a-Al2O3 with OH coverage of 7.2 nm⁻², surface O atom (bonded to H and Al, and to Ta of the adsorbate; level with the adsorbate-free surface's top heavy atom) beside intact adsorbed Ta(NtBu)(NEt2)3, at a coverage of 0.45/nm² | PBEsol ΔSCF on r²SCAN+rVV10 geometries (remark: its lab check passed, but had no case like this; one small patch, and a learned potential made the glass; the surface is metastable, as it has a lower form; at best metastable, as a reacted form is lower) | O 1s core ionization energy (relative to the vacuum level of the surface with no adsorbate, calibrated using one experimental peak): 536.59 eV | ΔBE(O 1s) vs. the substrate peak: 0.55 eV
zinc-blende ZnS (F-43m), interstitial Ag | HSE06 hybrid DFT (remark: a lower state may be missing; less sure for a partly filled d or f shell; a charge may not be stable; the host's gap may be too narrow; this method missed its lab check) | (+/−) level relative to the valence band maximum: 3.27 eV | (+/−) level's depth below the conduction band minimum: 0.11 eV